{"formula": "In", "sg": "I4/mmm", "case": "at 4 GPa", "xc": "PET-OMAD-S (machine-learned potential)", "remark": "doubtful: it relaxed to a cell whose proportions differ from the given one's by over 8%", "incompressibility [GPa]": 60, "expt.": "In (I4/mmm) at ambient pressure: bulk modulus = 39.23 GPa (298 K)"}